First-principles data

Q: What does r²SCAN+rVV10 give for rhenium(0001) on a rhombohedral gallium oxide (0001) substrate?
A: The closest atomic contact across the interface is 2.38 angstrom and the interface dipole (ID) is 0.933 eV.

Q: What does r²SCAN+rVV10 give for aluminum(111) on a thallium indium ditelluride (110) substrate, coincidence cell 2?
A: The closest atomic contact across the interface is 2.89 angstrom and the interface dipole (ID) is 0.246 eV.

Task: estimate the r²SCAN+rVV10 result for CaAg(111) on an aluminum carbide (0001) substrate.
Answer: closest atomic contact across the interface 2.51 angstrom and interface dipole (ID) 0.194 eV

Task: estimate the r²SCAN+rVV10 result for Co2Al9(101) on a CaMg2As2(0001) substrate.
Answer: closest atomic contact across the interface 2.43 angstrom and interface dipole (ID) 1.27 eV

Q: What does r²SCAN+rVV10 give for trinickel silicide (100) on a thorium tetrachloride (101) substrate?
A: The closest atomic contact across the interface is 2.24 angstrom and the interface dipole (ID) is 0.170 eV.

Q: What does r²SCAN+rVV10 give for Im-3m Na(110) on P-3m1 CaZn2As2(0001)?
A: The closest atomic contact across the interface is 2.90 angstrom and the interface dipole (ID) is -0.931 eV.

Task: estimate the r²SCAN+rVV10 result for C2/m Lu2Si2O7(010) on Fd-3m Si(111), fit 2.
Answer: closest atomic contact across the interface 1.72 angstrom

Task: estimate the r²SCAN+rVV10 result for Pm-3n Nb3Te(100) on Fd-3m Ca2Ta2O7(100), fit 2.
Answer: closest atomic contact across the interface 1.86 angstrom and interface dipole (ID) -0.529 eV